Calculations on HgZnTe2 [P-4m2] (+1.5% biaxial strain in the (001) plane) with PET-OMat-S (machine-learned potential) yield an elastic strain energy of 1.972 meV/atom and a mean in-plane stress (negative in compression) of 0.632 GPa. Calculations on Rb$_{2}$Cu$_{2}$HfS$_{4}$ [C222, #21] (+3% strain along the [001] axis, no transverse cell relaxation) with LDA+U yield an elastic strain energy of 5.071 meV/atom and a stress along the uniaxial loading direction (positive for tension) of 2.391 GPa. With rVV10, we obtain for α-Bi$_{2}$SeO$_{5}$ (+1.6% isotropic strain within the (100) plane) an elastic strain energy of 2.715 meV/atom and a mean in-plane stress (negative in compression) of 1.608 GPa. Calculations on monoclinic In2RbKAs2O [Cm, no. 8] (+0.75% shear strain between [010] and [100]) with r2SCAN yield an elastic strain energy of 0.094 meV/atom and a shear component of the stress tensor of 0.150 GPa. Calculations on ordered Cs$_{0.25}$Rb$_{0.25}$K$_{0.5}$CdAs [C2/m, #12] (+2.4% strain along the [001] axis, no transverse cell relaxation) with PBEsol yield an elastic strain energy of 3.728 meV/atom and a stress along the uniaxial loading direction (positive for tension) of 1.681 GPa. Calculations on rhombohedral bismuth triselenide (uniaxially strained by -1.5% along [0001]) with rVV10 yield an elastic strain energy of 0.734 meV/atom and a stress along the uniaxial loading direction (positive for tension) of -0.526 GPa. Calculations on HgGaAlS$_{3}$Se [P1, #1] (biaxially strained by -3% in the (010) plane, cell otherwise fixed) with PBEsol yield an elastic strain energy of 13.94 meV/atom and a mean in-plane stress (negative in compression) of -3.481 GPa. Calculations on sphalerite zinc telluride (biaxially strained by +2.25% in the (111) plane, cell otherwise fixed) with PET-OMAD-S (machine-learned potential) yield an elastic strain energy of 9.899 meV/atom and a mean in-plane stress (negative in compression) of 2.377 GPa.